Computed values

| compound | space group | case | functional | computed band gap by G0W0 to which the spectrum is moved [eV] |
|---|---|---|---|---|
| rock-salt magnesium monosulfide | No. 225 | gap: G0W0, wavelength: 589, thickness: 500 | G0W0 from r2SCAN | 4.76 |